First-principles data

- LiAlAs2O7 in C2, gap: G0W0: the Bethe-Salpeter equation (on r2SCAN's bands, from G0W0's gap) calculated first bright exciton energy (based on the G0W0 gap) 6.19 eV
- Bi3ScO6 in R-3: DFT (r2SCAN) mean atomic volume 16.1 Å^3/atom